compound; symmetry; theory; energy of mixing from SrZnBiF and SrZnAsF in the P4/nmm structure [meV/atom]
Sr4Zn4Bi3AsF4; I4mm, #107; HSE06; 11.13